Computed values

L12 TiAl3 (Pm-3m) by optB88-vdW → lowest q = 0 optical phonon frequency ν_opt (minus sign if imaginary) 244.8 1/cm
LaRh2NiB (P4/mmm, tetragonal) by r²SCAN → near-Fermi-level density of states (DOS, window half-width ≈ 0.4 eV) 0.223 states/eV per atom, ω_max(Γ) of the simulation cell 591.6 1/cm